Computed values

binary-encounter-Bethe (BEB) theory on Hartree-Fock orbitals with an ωB97M-V threshold run on gaseous TiCp(NH2), name: amido(cyclopentadienyl)titanium (remark: not checked against measurements; Hartree-Fock's electronic state may differ from DFT's) finished: electron-impact TICS at 50 eV = 16.5 Å², electron-impact TICS at 70 eV = 17.4 Å², electron-impact TICS at 100 eV = 17.0 Å², electron-impact TICS at 200 eV = 13.6 Å², electron-impact TICS at 500 eV = 8.02 Å², electron-impact TICS at 1000 eV = 4.88 Å²
binary-encounter-Bethe (BEB) theory on Hartree-Fock orbitals with an ωB97M-V threshold run on gaseous IrCp(CO)(PF3), name: carbonyl(cyclopentadienyl)(trifluorophosphine)iridium (remark: not checked against measurements; Hartree-Fock's electronic state may differ from DFT's) finished: electron-impact TICS at 50 eV = 20.3 Å², electron-impact TICS at 70 eV = 22.4 Å², electron-impact TICS at 100 eV = 22.6 Å², electron-impact TICS at 200 eV = 19.0 Å², electron-impact TICS at 500 eV = 11.7 Å², electron-impact TICS at 1000 eV = 7.25 Å²